First-principles data

DFT-r2SCAN gives tetragonal BaBe₂GaP₃ (P4₂/mmc) a magnetization M of 0.0 μB per atom.
r²SCAN+rVV10 predicts that monoclinic Ca₄Sb₂O (P2₁/m) has a magnetization M of 0.0 μB per atom.
r²SCAN0 gives elpasolite Cs₂KGaF₆ a magnetization M of 0.0 μB per atom.
DFT-r2SCAN gives tetragonal CaMn₂N₂ (P4̄m2) a magnetization M of 0.0 μB per atom.
DFT-r2SCAN predicts that cubic MnFeCoPt (F4̄3m) has a magnetization M of 2.4 μB per atom.
DFT-r2SCAN gives rhombohedral La₃Ni₇B₂ (R3̄m) a magnetization M of 0.0 μB per atom.
r²SCAN+rVV10 predicts that laurionite-type Ba(OH)I has a magnetization M of 0.0 μB per atom.
r²SCAN+U gives cubic Eu₂CrTaO₆ (Fm3̄m) a magnetization M of 1.1 μB per atom.
r²SCANh gives tetragonal MnF₄ (I4₁md) a magnetization M of 0.6 μB per atom.
DFT-r2SCAN predicts that Mg4InSbTe4 (R3m) has a magnetization M of 0.0 μB per atom.
DFT-r2SCAN predicts that orthorhombic EuAuAl (Pnma) has a magnetization M of 2.4 μB per atom.
HSE06+D3 predicts that cubic Y₂ZnTe₄ (Fd3̄m) has a magnetization M of 0.0 μB per atom.
r²SCAN+U predicts that tetragonal Cs₂Fe₂TiO₅ (P4̄2₁m) has a magnetization M of 0.0 μB per atom.
DFT-r2SCAN gives rhombohedral Ni₃Bi₂Te₂ (R3̄c) a magnetization M of 0.0 μB per atom.
r²SCAN+U+rVV10 predicts that tetragonal KNiCl₃ (I4/mcm) has a magnetization M of 0.0 μB per atom.
DFT-r2SCAN predicts that TaNbN2 (Imm2) has a magnetization M of 0.0 μB per atom.